Calculated properties

thermal ALD of Cu on Cu(111) from [CuCl]3, then SiH(CH3)3, doses: 10 Pa for 2 s then 100 Pa for 10 s, with 5 s purges; a mean-field microkinetic model on optB88-vdW//rev-vdW-DF2 (worse than guessing on published processes) (remark: this model missed its lab check; growth may be false or begin too cold, as the functionals may put it too far downhill; self-limited growth); net Cu gain per ALD cycle at a substrate temperature of 100 °C 2.5 atoms/nm²; net Cu gain per ALD cycle at a substrate temperature of 200 °C 8.1 atoms/nm²; net Cu gain per ALD cycle at a substrate temperature of 300 °C 9.4 atoms/nm²